Calculated properties

[r2SCAN with HSE06 band edges] BN [F-43m], Co on B's site (remark: this method missed its lab check): highest stable charge q = 2 e, minimum stable charge state = -1 e
[HSE06 hybrid DFT] polar orthorhombic hafnium(IV) oxide [#29], hafnium-site rhenium: highest stable charge q = 3 e, minimum stable charge state = -3 e
[DD-RSH-CAM] rutile GeO2 [P42/mnm], interstitial Si (remark: a further charge may be stable; a lower state may be missing; this method missed its lab check): highest stable charge q = 4 e, minimum stable charge state = 0.00 e
[HSE06 hybrid DFT] ordered GeSe0.75S0.25 [#2], carbon interstitial defect, ordered phase of the alloy (remark: a lower state may be missing; a charge may not be stable; a further charge may be stable; this method missed its lab check): highest stable charge q = 2 e
[r2SCAN with HSE06 band edges] ordered PbZr0.5Ti0.5O3 [#160], lead-site aluminum, lattice site of multiplicity 3 and Wyckoff letter a, bonded to 9 O, bond lengths averaging 2.77 Å (remark: a further charge may be stable; this method missed its lab check): highest stable charge q = 1 e, minimum stable charge state = 0.00 e
[r2SCAN with HSE06 band edges] cubic yttrium sesquioxide, oxygen-site chlorine (remark: a further charge may be stable; this method missed its lab check): highest stable charge q = 1 e, minimum stable charge state = 0.00 e
[DD-RSH-CAM] t-zirconium(IV) oxide, zirconium-site platinum (remark: a further charge may be stable; the carriers may be the host's own; a charge may not be stable): highest stable charge q = 6 e
[r2SCAN+rVV10 with HSE06 band edges] wurtzite CdS [P63mc], Ga on Cd's site (remark: this method missed its lab check): highest stable charge q = 1 e, minimum stable charge state = 0.00 e
[DD-RSH-CAM] 2H-MoS2 [P63/mmc], interstitial F (remark: a lower state may be missing; this method missed its lab check): highest stable charge q = 1 e, minimum stable charge state = -1 e
[r2SCAN with HSE06 band edges] Dy2O3 [Ia-3], C on O's site (remark: a further charge may be stable): highest stable charge q = 4 e, minimum stable charge state = -2 e
[HSE06 hybrid DFT] zincblende indium monoantimonide [#216], silicon interstitial defect (remark: a lower state may be missing; this method missed its lab check): highest stable charge q = 2 e, minimum stable charge state = 0.00 e
[DD-RSH-CAM] alpha-AlF3 [R-3c], interstitial Cu (remark: a lower state may be missing; the carriers may be the host's own; a charge may not be stable; a further charge may be stable; this method missed its lab check): highest stable charge q = 3 e
[HSE06 hybrid DFT] Y3Al5O12 garnet, ruthenium interstitial defect (remark: a lower state may be missing; a further charge may be stable; this method missed its lab check): highest stable charge q = 5 e, minimum stable charge state = 0.00 e
[r2SCAN with HSE06 band edges] diamond-cubic germanium [#227], substitutional magnesium impurity (remark: a further charge may be stable; this method missed its lab check): highest stable charge q = 0.00 e, minimum stable charge state = -2 e
[r2SCAN with HSE06 band edges] anatase titanium(IV) oxide [#141], titanium-site gold (remark: a further charge may be stable): highest stable charge q = 1 e, minimum stable charge state = -3 e
[DD-RSH-CAM] zincblende indium monoarsenide [#216], indium-site rhenium (remark: a charge may not be stable; this method missed its lab check): highest stable charge q = 2 e
[r2SCAN with HSE06 band edges] IGZO [#160], gallium-site tantalum (remark: a further charge may be stable): highest stable charge q = 2 e, minimum stable charge state = 0.00 e
[HSE06 hybrid DFT] bixbyite diindium trioxide [#206], indium-site zirconium, substitutional on Wyckoff letter d (multiplicity 24), surrounded by 6 oxygen atoms averaging 2.19 Å away (remark: a further charge may be stable; this method missed its lab check): highest stable charge q = 1 e, minimum stable charge state = 0.00 e
[r2SCAN with HSE06 band edges] sinoite (disilicon dinitride oxide), silicon-site scandium (remark: a further charge may be stable; this method missed its lab check): highest stable charge q = 0.00 e, minimum stable charge state = -3 e
[HSE06 hybrid DFT] ordered Hf0.5Zr0.5O2 [#65], fluorine interstitial defect (remark: a lower state may be missing; the guest may have taken a host atom's site; this method missed its lab check): highest stable charge q = 1 e
[HSE06 hybrid DFT] ordered Ge0.25Si0.75 [#115], carbon interstitial defect, ordered phase of the alloy (remark: a lower state may be missing; this method missed its lab check): highest stable charge q = 1 e
[HSE06 hybrid DFT] LiNbO3-type lithium metatantalate, tantalum-site arsenic (remark: a further charge may be stable): highest stable charge q = 1 e, minimum stable charge state = -2 e
[HSE06 hybrid DFT] β-gallium sesquioxide [#12], gallium-site platinum, 4i Wyckoff site, 6 O neighbours, mean distance 2.00 Å (remark: a charge may not be stable; a lower state may be missing; the carriers may be the host's own; a further charge may be stable): highest stable charge q = 2 e
[DD-RSH-CAM] tetragonal lead(II) titanate [#99], oxygen-site sulfur, Wyckoff 1b site, 1-fold coordinated by Ti, mean neighbour distance 1.76 Å (remark: a further charge may be stable): highest stable charge q = 6 e, minimum stable charge state = 0.00 e
[HSE06 hybrid DFT] gamma-indium(II) selenide [#160], arsenic interstitial defect (remark: a lower state may be missing; this method missed its lab check): highest stable charge q = 1 e, minimum stable charge state = -1 e
[DD-RSH-CAM] Al7BN8 [#8], chlorine interstitial defect, ordered phase of the alloy (remark: a lower state may be missing; a charge may not be stable; the guest may have taken a host atom's site; this method missed its lab check): highest stable charge q = 4 e
[r2SCAN+rVV10 with HSE06 band edges] 2H-molybdenum(IV) selenide [#194], selenium-site antimony (remark: this method missed its lab check): highest stable charge q = 0.00 e, minimum stable charge state = -1 e
[HSE06 hybrid DFT] 2H-molybdenum(IV) telluride, magnesium interstitial defect (remark: a further charge may be stable; a lower state may be missing; this method missed its lab check): highest stable charge q = 2 e, minimum stable charge state = 0.00 e
[HSE06 hybrid DFT] zinc-blende InP [F-43m], W on In's site: highest stable charge q = 1 e, minimum stable charge state = 0.00 e
[HSE06 hybrid DFT] zinc-blende GeSi [F-43m], Ba on Ge's site (remark: a further charge may be stable): highest stable charge q = 0.00 e
[DD-RSH-CAM] 3C-carborundum [#216], sodium interstitial defect (remark: a lower state may be missing; this method missed its lab check): highest stable charge q = 1 e, minimum stable charge state = 0.00 e
[DD-RSH-CAM] α-trisilicon tetranitride [#159], silicon-site beryllium, Wyckoff 6c, CN = 4 (N), d_avg = 1.73 Å (remark: a further charge may be stable): highest stable charge q = 0.00 e, minimum stable charge state = -2 e